Simulation summary

With ωB97M-V/SMD//B3LYP-D4, we obtain for Si-Sn bond breaking by HF2⁻(aq) in SiGeSn modeled as a SiH2(OH)-SnH3 cluster (3 further explicit waters, etchant at 1 mol/L, associative path) (remark: this method missed its lab check) an electronic energy of TS4 (H transfer) relative to the separated reactants of -68.4 kJ mol⁻¹, an electronic energy of the fourth intermediate relative to the separated reactants (with the bond broken and a new group on the center) of -83.9 kJ/mol, an electronic energy of the fifth transition state relative to the separated reactants (2 H transfers) of -46.0 kJ/mol and an electronic energy of the product complex relative to the isolated reactants of -149.4 kJ mol⁻¹.